Calculated properties

| compound | space group | case | theory | remark | ⁹¹Zr dipolar hyperfine term T (A∥ = a_iso + 2T) [MHz] |
|---|---|---|---|---|---|
| monoclinic ZrO2 | P21/c | Mg on Zr's site next to N on O's site, charge 0, spin 1/2, on the O site with 3 Zr at a mean 2.09 Å, about C1 symmetry, nucleus: Zr with 6 O at 2.05 to 2.31 Å and 1 N at 2.26 Å, 2.26 Å from the atom with the most spin | DD-PBE0 on HSE06 geometries | the isotropic part lacks core polarization | 0.62 |